Task: estimate the PBEsol result for cubic ZrFeF$_6$.
Answer: electronic density of states near the Fermi level (within about 0.4 eV) 0.502 states/eV per atom, near-E$_F$ spin polarization -100 % and largest atomic spin magnetic moment 3.562 μB